Computed values

compound	case	method	remark	calculated bandgap variation arising from impurity-induced lattice strain alone [eV]
GaAs:Sc (F-43m, N_Sc = 3.4×10²⁰ cm⁻³, 1.56% of Ga sites)	neutral dopants in a periodic supercell, undoped r2SCAN lattice parameters	r2SCAN	not checked against measurements	-0.034